Computed values

Compound & Space group & System & Theory & Remark & Result \\
\hline
(100) ordered FeSe0.5Te0.5 surface & Pmmn & 5.8 Å slab & DFT (PBEsol) & doubtful & spin polarization near E_F -44.72 % \\
(111) bcc Fe surface & - & 7.2 Å slab & DFT (PBEsol) & - & spin polarization near E_F 8.10 %; max. atomic spin moment m_s 2.717 μ_B \\
MoVSeTe3 & P3m1 & Br substituting for Te (site 1 of 3), 1 in 12 & rev-vdW-DF2 & - & spin polarization near E_F -17.83 %; net spin magnetisation per cell 2.451 μ_B; max. atomic spin moment m_s 0.604 μ_B \\
MnFe & - & (101) slab, thickness ≈ 8 Å, indexed as {111} in the underlying cubic cell, Pt substituted for the outermost Mn & DFT (PBE) & doubtful & spin polarization near E_F -8.07 %; max. atomic spin moment m_s 1.904 μ_B \\
Ni6CuAu5 & Pmm2 & - & DFT (PBE) & doubtful & spin polarization near E_F -38.63 % \\
NiAg & P-6m2 & - & DFT (PBEsol) & - & spin polarization near E_F -50.08 % \\
(110) Fe2Ni surface & Cmme & 4.6 Å slab & DFT (PBEsol) & doubtful & spin polarization near E_F -52.33 % \\
Fe3O4 & Fd-3m & substitutional nickel impurity at the iron site (Ni_Fe) (4-fold site), 1 out of 12 & DFT (PBEsol) & not the ground state & spin polarization near E_F -90.21 %; net spin magnetisation per cell 22 μ_B; max. atomic spin moment m_s 3.374 μ_B \\
(001) Cu2MnSn surface & Cmcm & 6.5 Å slab & DFT (PBEsol) & doubtful & spin polarization near E_F -19.47 % \\
(111) L12 MnPt3 surface & Pm-3m & 11.2 Å slab & DFT (PBEsol) & - & spin polarization near E_F 9.54 %; max. atomic spin moment m_s 3.911 μ_B \\
(0001) Mn3Sn surface & P6_3/mmc & 6.5 Å slab & DFT (PBE) & - & spin polarization near E_F -41.89 %; max. atomic spin moment m_s 3.361 μ_B \\
(10-10) Fe3Co3NiPd2 surface & P31m & 11.5 Å slab & DFT (PBEsol) & - & spin polarization near E_F -68.76 % \\
(111) L12 MnZn3 surface & - & 4.4 Å slab & DFT (PBE) & not the ground state; doubtful & spin polarization near E_F -50.53 % \\
KFe2As2 & I4/mmm & (101) surface, 3.6 Å film & DFT (PBE) & - & spin polarization near E_F -74.09 %; max. atomic spin moment m_s 2.157 μ_B \\
(11-20) CoCu3Al2 surface & R-3m & 5.8 Å slab & DFT (PBEsol) & doubtful & spin polarization near E_F -50.56 % \\
L10 CoNi & P4/mmm & (110) surface, 5.1 Å film & DFT (PBEsol) & doubtful & spin polarization near E_F -77.57 % \\
HfTe2 & P-3m1 & V substituting for Hf, 1 in 9 & PBE+D3(BJ) & - & spin polarization near E_F 24.28 % \\
(110) Heusler Co2MnGa surface & Fm-3m & 4.0 Å slab & DFT (PBEsol) & doubtful & spin polarization near E_F -44.56 % \\
(0001) LiFe6Ge4 surface & R-3m & 12.8 Å slab & DFT (PBEsol) & doubtful & spin polarization near E_F -38.32 % \\
(110) MoCoSi surface & F-43m & 3.9 Å slab & DFT (PBE) & doubtful & spin polarization near E_F -5.06 % \\
güggenite (MgCu2O3) & - & (010) slab, 9.5 Å slab & DFT (PBE) & doubtful & spin polarization near E_F -2.78 % \\
MnCoSn2 & Fm-3m & substitutional lead impurity at the tin site (Pb_Sn), x_Pb = 25% & DFT (PBEsol) & not the ground state & spin polarization near E_F -50.28 %; net spin magnetisation per cell 6.917 μ_B \\
(0001) RuCo2 surface & P-3m1 & 6.2 Å slab & DFT (PBE) & - & spin polarization near E_F -24.48 %; max. atomic spin moment m_s 1.420 μ_B \\
Fe4Co & C2/m & (100) surface, 5.7 Å film & DFT (PBEsol) & - & spin polarization near E_F -60.20 %; max. atomic spin moment m_s 2.811 μ_B \\